Crystal; Symmetry; Method; Remark; Formation enthalpy [eV per atom]
Mg2Cd3ZnTe6; Cm; PBEsol; -; -0.52
C1 Ge1 Si9 Sn3; Cm; BEEF-vdW; doubtful: it includes the strain energy of another functional's geometry; 0.24